Simulation summary

## Al3ReO6 in R-3, rhombohedral, (10-17) slab
DFT-r2SCAN results
surface energy γ: 1.61 J/m²

## Mg6Rh in Cmcm, orthorhombic, (221) slab
DFT-r2SCAN results
surface energy γ: 0.94 J/m²

## MgSb2S4 in Pnma, orthorhombic, (001) slab, different surface termination
DFT-r2SCAN results
surface energy γ: 0.28 J/m²

## magnesia in P63/mmc, hexagonal, (10-12) slab
DFT-r2SCAN results
surface energy γ: 2.09 J/m²
lab value: MgO (Fm-3m): mean surface energy = 1 J/m² (298 K, in vacuum)

## In16Se7S16F in Pm, monoclinic, (20-1) slab
DFT-r2SCAN results
remark: may be polar
surface energy γ: 0.41 J/m²

## CeThO4 in P63mc, (10-10) surface
r2SCAN+rVV10 results
surface energy γ: 1.29 J/m²

## BaSr3Be4F16 in P1, triclinic, (010) slab
DFT-r2SCAN results
surface energy γ: 0.40 J/m²

## lanthanum(III) oxide in P42/nmc, tetragonal, (101) slab
DFT-r2SCAN results
surface energy γ: 0.69 J/m²

## ScH2I in Pcca, orthorhombic, (010) slab
DFT-r2SCAN results
surface energy γ: 0.02 J/m²

## BaCuGe in Pnma, orthorhombic, (100) slab
DFT-r2SCAN results
surface energy γ: 0.73 J/m²

## La2RuIr3 in P-3m1, trigonal, (01-11) slab
r2SCAN+rVV10 results
surface energy γ: 2.02 J/m²

## LuNi in Cmcm, orthorhombic, (111) slab, nonmagnetic calculation
DFT-r2SCAN results
surface energy γ: 1.35 J/m²

## PtTe3 in P-3m1, (0001) surface
r2SCAN+rVV10 results
surface energy γ: 0.26 J/m²

## Na3LiCd4Al4P8 in P1, triclinic, (101) slab
DFT-r2SCAN results
surface energy γ: 0.57 J/m²

## CaPtIn2 in Cmcm, orthorhombic, (010) slab
DFT-r2SCAN results
surface energy γ: 0.82 J/m²

## LiMg3IrPtGa2 in P-4m2, tetragonal, (111) slab
r2SCAN+rVV10 results
surface energy γ: 1.20 J/m²

## Na3GaO3 in P21/c, monoclinic, (100) slab
DFT-r2SCAN results
surface energy γ: 0.56 J/m²

## TiTaFeCoAs2 in Pmn21, orthorhombic, (031) slab, nonmagnetic calculation
DFT-PBEsol results
remark: may be polar
surface energy γ: 2.34 J/m²

## Pd3Pb3Bi4 in I422, tetragonal, (001) slab
r2SCAN+rVV10 results
surface energy γ: 0.61 J/m²

## YRh5 in P6/mmm, hexagonal, (30-31) slab
DFT-r2SCAN results
surface energy γ: 1.95 J/m²

## NdRuSi2 in P21/m, monoclinic, (010) slab
DFT-r2SCAN results
surface energy γ: 1.56 J/m²

## LaV3O9 in Pna21, orthorhombic, (010) slab
DFT-PBEsol results
surface energy γ: 0.27 J/m²

## Ca2ZrO4 in Pmc21, orthorhombic, (021) slab
DFT-r2SCAN results
surface energy γ: 1.30 J/m²

## GaSeBr in R3m, rhombohedral, (11-20) slab
r2SCAN+rVV10 results
surface energy γ: 0.42 J/m²

## Os2Ga5Si in Cmm2, orthorhombic, (021) slab
DFT-r2SCAN results
surface energy γ: 1.27 J/m²

## Sr2BeSb2 in Pnma, orthorhombic, (011) slab
r2SCAN+rVV10 results
surface energy γ: 0.64 J/m²

## Li8Th3ZrTe12 in C2, monoclinic, (20-1) slab
DFT-r2SCAN results
surface energy γ: 0.50 J/m²

## Ir2SnTe in Pmmn, (111) surface
DFT-r2SCAN results
surface energy γ: 0.76 J/m²

## ZnCo2N2 in P-3m1, (01-11) surface, no spin
DFT-r2SCAN results
remark: perhaps lowered by a distortion
surface energy γ: 2.54 J/m²

## Na8Al6HSi6O26F in P1, triclinic, (11-1) slab
DFT-r2SCAN results
remark: may be polar
surface energy γ: 1.11 J/m²

## Mg4Zn7Al10 in P-3, trigonal, (10-10) slab
DFT-r2SCAN results
surface energy γ: 0.87 J/m²

## Co5Ni in P-62m, (11-21) surface
DFT-r2SCAN results
surface energy γ: 2.53 J/m²